Computed values

PET-OMAD-S (machine-learned potential) run on Ba2PdCuSb2 (space group P-6m2) finished: compression modulus = 50 GPa
PBEsol run on Co3IrGe4 (space group Pm, #6) finished: compression modulus = 182 GPa
PBEsol run on HfTiLi2 (space group P4mm) finished: compression modulus = 36 GPa
MACE-MPA-0 (machine-learned potential) run on PdPtGeSi (space group Pmc21, #26) finished: compression modulus = 146 GPa
PET-OMat-S+D3(BJ) (machine-learned potential) run on K2MgZnAu2Se4 (space group C222, #21) finished: compression modulus = 25 GPa
MACE-MPA-0+D3(BJ) (machine-learned potential) run on Zr3Se2SH3Cl3 (space group Cm, #8) finished: compression modulus = 47 GPa
PBEsol run on Rb2AuCl (space group R-3m, #166) finished: compression modulus = 14 GPa
PBEsol run on La3Y2LuSb3As3 (space group Cm, #8) finished: compression modulus = 68 GPa
HSE06 run on Ta2VRh (space group P4/mmm) finished: compression modulus = 237 GPa
PBEsol run on MoNb2N3 (space group P63/mmc, #194) finished: compression modulus = 350 GPa
PBEsol run on Y2Cu2Sn (space group Cmmm, #65) finished: compression modulus = 82 GPa
SevenNet-l3i5 (machine-learned potential) run on MnSiAl (space group P42/mmc, #131) finished: compression modulus = 154 GPa